Cl_O in a-InGaZnO4 (cooling rate 3 K/ps), at an O site originally bonded to Ga at 1.85 Å, Zn at 1.96 Å, In at 2.16 Å, In at 2.38 Å | HSE06 (relaxed in HSE06) (remark: a learned potential made the glass; not checked against measurements; one site in one model) | Ec − ε(-1/+1) -0.70 eV